First-principles data

compound, symmetry, case, measured, functional, remark, result
GaAlNAs, P3m1, at p = 3 GPa, -, PBEsol, -, density of states within about 0.2 eV of the Fermi energy 0.146 states/eV per atom; direction-averaged Drude plasma frequency 2.700 eV; intraband plasma energy for polarisation parallel to the basal plane 2.946 eV; Drude ħω_p (c-axis component) 2.124 eV; mean ρ0 × λ over crystal directions 39.67 10⁻¹⁶ Ω m²; in-plane ρ0 × λ (⊥ c) 32.02 10⁻¹⁶ Ω m²
SnS, P63mc, -, "SnS (orthorhombic, Pnma): band gap 1.08 eV", HSE06, -, calculated bandgap 0.74 eV
Ba3SrCaO5, Cm, -, -, HSEsol+SOC, doubtful: the cell and its end members may not have kept one structure, alloy formation enthalpy from the I4/m parent compounds Sr4CaO5 and Ba4CaO5 15.24 meV atom⁻¹
LiZrPdGa, F-43m, -, -, PBEsol, -, elastic constant C44 96.78 GPa; polycrystalline Poisson's ratio ν (Hill average) 0.282; polycrystalline longitudinal elastic wave velocity vl 5.342 km/s; transverse sound velocity vt of the polycrystalline aggregate 2.945 km/s; Debye temperature from elastic constants 393.4 K
γ-tellurium dioxide, -, "+4.5% shear, axes [010] and [001]", "unstrained TeO2 (α, P41212): optical gap 3.75 eV", HSE06, -, calculated bandgap 4.24 eV
ScCuPtSn, F-43m, -, -, OFR2, -, calculated bandgap 0.00 eV
AlSbO3, R3m, -, -, HSE06, -, calculated bandgap 4.24 eV
YPtP, P-6m2, -, -, r2SCAN, -, in-plane ρ0 × λ (⊥ c) 18.92 10⁻¹⁶ Ω m²; ρλ along the c-axis 16.25 10⁻¹⁶ Ω m²